Calculated properties

Ru₂CrLi in Fm3̄m, no. 225, (001)-plane biaxial strain: +1%
functional: r2SCAN meta-GGA
minimum optical phonon frequency ω_min at the Γ point (imaginary modes negative): 102.4 cm⁻¹